Computed values

crystal & space group & case & functional & remark & result \\
\hline
orthorhombic hafnium diphosphate (HfP$_2$O$_7$) & P2$_1$2$_1$2$_1$ & - & r2SCAN meta-GGA & - & cell volume per atom 14.8 Å3/atom \\
monoclinic Ta$_2$HfMg$_3$Nd$_2$La$_2$Ba$_2$O$_{18}$ & P2$_1$/c & - & r2SCAN meta-GGA & 4f moments left out & net magnetic moment μ 0.00 Bohr magnetons per atom \\
W2MoReC4 & Amm2 & - & r2SCAN meta-GGA & - & rigidity modulus 301 GPa; Young's modulus of elasticity 724 GPa \\
Sc5SiTe5 & C2/m & - & the bands' velocities (r²SCAN, with PBEsol's spin-orbit correction) & - & Drude plasma frequency from r2SCAN, SOC-corrected where applicable 2.51 eV \\
monoclinic ScSbS$_3$ & P2$_1$/m & temperature: 300 & Boltzmann equation in PET-MAD, on a structure that the potential relaxed and DFT didn't & - & isotropic average of the lattice thermal conductivity κ$_l$ at 300 K from MLP-based BTE calculations 3.08 W/m·K; maximum directional lattice thermal conductivity κ$_{lat}$ at T = 300 K (BTE with MLIP force constants) 6.58 W/m·K; smallest eigenvalue of κ$_{lat}$ (ML potential, phonon BTE, T = 300 K) 0.96 W/m·K; ratio of largest to smallest principal lattice thermal conductivity at 300 K from the phonon Boltzmann equation with a machine-learnt potential 6.83; average isotopically pure lattice thermal conductivity at 300 K (BTE, machine-learning potential) 3.09 W/m·K; average fractional linewidth Γ/ω at T = 300 K from the phonon BTE with an ML potential 2.05 % \\
tetragonal calcium digermanide (CaGe$_2$) & I4$_1$/amd & (1 1 4) facet & GGA-PBEsol & - & work function 3.73 eV \\
trigonal InMnAsO$_6$ & P312 & - & r²SCAN+U & - & maximum on-site magnetic moment 2.56 μ_B; volume magnetization μ$_{0M}$ 0.00 T; min(E$_{non}$-FM) − E$_{FM}$ -2 meV per magnetic atom \\
orthorhombic Bi$_2$Sc$_3$Se & Fddd & - & r2SCAN meta-GGA & - & net magnetic moment μ 0.00 Bohr magnetons per atom \\